Calculated properties

[rSCAN] MnCrGa2 (space group Fm-3m, No. 225): total magnetic moment per atom = 1.16 μ_B/atom
[rev-vdW-DF2] HfZr2Se6 (space group C2/m) (remark: doubtful: it includes the strain energy of another functional's geometry): enthalpy of formation = -1.36 eV per atom
[PET-OMat-S (machine-learned potential)] Ni6SiS2 (space group I4mm, No. 107): enthalpy of formation = -0.37 eV per atom
[DFT (PBEsol)] Rb3FeF6 (space group I4/mmm): enthalpy of formation = -2.51 eV per atom
[DFT (PBEsol)] In5N2P2As (space group I-4m2, No. 119), +1% isotropic strain within the (001) plane: average volume per atom = 21.6 Å^3/atom
[PBE+D3(BJ)] In5Ga3Se5S3 (space group Pm), +2% biaxial strain in the (001) plane (remark: doubtful: the gap is so narrow that the bands may be inverted): electron effective mass = 0.07 mₑ
[PBE+D3(BJ)] InSbSe3 (space group R3m, No. 160): lowest zone-centre optic mode frequency (negative when imaginary) = 47.25 cm⁻¹
[DFT (PBEsol)] MgSnZn2O4 (space group Pm, No. 6) (remark: doubtful): mh* (harmonic average over directions) = 1.167 mₑ